Calculated properties

Formula  Symmetry  Case  experiment  Functional  Result
Cu2ZnSnS4  I-42m  -  a = 5.427, c = 10.848 Å (kesterite, powder, X-ray diffraction), density 4.54 g/cm³ (kesterite, powder, measured density, not X-ray, direct density measurement)  r2SCAN  cell parameter a 5.404 Å; lattice parameter c 10.85 Å; D_calc 4.604 g/cm3; ⟨dNN⟩ 2.320 Å; average distance from Cu to its 4 nearest neighbors 2.296 Å
LaNiAs₂  P4/nmm, tetragonal  -  -  r2SCAN  cell parameter a 4.014 Å; lattice parameter c 10.16 Å; D_calc 7.051 g/cm3; ⟨dNN⟩ 2.680 Å; shortest interatomic distance 2.363 Å
InAl₅As₆  C2, monoclinic  gallium dopant on an indium site, substitution level 1/4  -  r2SCAN  cell parameter a 12.80 Å; unit-cell parameter b 5.728 Å; lattice parameter c 8.098 Å; doped-site bond distance d_avg, averaged over the 4 nearest neighbours 2.470 Å; ΔV_atom/V_atom -0.886 %
AuAl  P4/nmm, tetragonal  -  AuAl (distorted MnP (B31) type, P21/m): density 11 g/cm³ (X-ray density, Guinier X-ray diffraction)  r2SCAN  cell parameter a 3.568 Å; lattice parameter c 5.263 Å; D_calc 11.10 g/cm3; ⟨dNN⟩ 2.570 Å; shortest interatomic distance 2.570 Å
Zn₃Se₂Te  P3m1, trigonal  -  -  r2SCAN  cell parameter a 4.119 Å; lattice parameter c 10.07 Å
Mo3S4  R-3  Sb substituting for Mo, 1 in 12  -  r2SCAN  cell parameter a 9.405 Å; lattice parameter c 10.91 Å; doped-site bond distance d_avg, averaged over the 10 nearest neighbours 2.876 Å; ΔV_atom/V_atom 3.500 %
Hf4In2BN  P-3m1  Zn substituting for In, 1 in 8  -  r2SCAN  cell parameter a 3.337 Å; lattice parameter c 14.67 Å; doped-site bond distance d_avg, averaged over the 12 nearest neighbours 3.202 Å; ΔV_atom/V_atom -0.851 %
Ni₅Zn₂As  I4/mmm, tetragonal  -  -  r2SCAN  cell parameter a 3.633 Å; lattice parameter c 13.81 Å; D_calc 9.096 g/cm3; ⟨dNN⟩ 2.485 Å; shortest interatomic distance 2.482 Å
TaNbO₅  C2, monoclinic  -  -  r2SCAN  cell parameter a 12.81 Å; unit-cell parameter b 4.878 Å; lattice parameter c 5.551 Å
NbIr8  I4/mmm  -  -  r2SCAN  cell parameter a 8.214 Å; lattice parameter c 3.873 Å; D_calc 20.73 g/cm3; ⟨dNN⟩ 2.722 Å; shortest interatomic distance 2.709 Å
NiVO4  Imma  Ti substituting for V, 1 in 6  -  r2SCAN  cell parameter a 5.707 Å; unit-cell parameter b 6.152 Å; lattice parameter c 6.604 Å; doped-site bond distance d_avg, averaged over the 6 nearest neighbours 1.963 Å; ΔV_atom/V_atom -1.054 %
ordered Si₀.₅Sn₀.₅  P6₃mc, hexagonal  -  -  r2SCAN  cell parameter a 4.236 Å; lattice parameter c 6.991 Å; D_calc 4.487 g/cm3; ⟨dNN⟩ 2.600 Å; d_min (non-H atoms only) 2.600 Å